Simulation summary

compound & symmetry & theory & result \\
\hline
SSe$_2$Sn$_6$Te$_3$ & No. 12 & r2SCAN+rVV10 & avg. Bader vol. (Sn) 24.4 Å^3; avg. Bader vol. (Te) 36.7 Å^3; avg. Bader vol. (Se) 30.1 Å^3; avg. Bader vol. (S) 27.4 Å^3 \\
BaBiNa$_3$Sb$_2$Sr$_2$ & No. 38 & DFT-HSE06 & computed band gap E$_g$ 1.35 eV \\
BaIrZn$_3$ & No. 129 & DFT-r2SCAN & interband imaginary permittivity ε″ at 0.5 eV 5.9; interband imaginary permittivity ε″ at 0.75 eV 5.4; interband imaginary permittivity ε″ at 1 eV 4.2; interband imaginary permittivity ε″ at 1.25 eV 4.5; interband imaginary permittivity ε″ at 1.5 eV 4.0; interband imaginary permittivity ε″ at 2 eV 4.2 \\
Ni$_2$SSe$_2$Ta & No. 11 & r2SCAN+rVV10 & optical reflectivity R at 450 nm 39 %; optical reflectivity R at 550 nm 38 %; optical reflectivity R at 633 nm 37 %; optical reflectivity R at 650 nm 37 % \\